Calculated properties

Compound & Case & Method & Remark & ¹⁷O quadrupole coupling constant (C_Q) [MHz] \\
\hline
amorphous In-Zn oxide (In:Zn = 1:5) & O atom (bonded to 4 Zn; 3.76 Å from the defect) at interstitial H (charge +1; as a hydroxyl; nearest metals Zn at 2.2 Å, Zn at 2.4 Å, Zn at 2.4 Å, Zn at 2.7 Å and In at 2.7 Å) & HSE06 on r2SCAN geometries & such values missed their lab check; a learned potential made the glass; includes a lasting rearrangement of the glass & 1.82 \\
amorphous In-Ga oxide (In:Ga = 1:2) & O atom (bonded to 2 In and 1 Ga; 3.10 Å from the defect) at an O vacancy holding one H (charge +1; as H on metal; the missing O was bonded to 1 In and 2 Ga; nearest metals Ga at 1.7 Å, In at 2.0 Å, Ga at 2.6 Å, Ga at 3.3 Å and In at 3.4 Å) & LAK on r2SCAN geometries & such values missed their lab check; a learned potential made the glass & 4.89 \\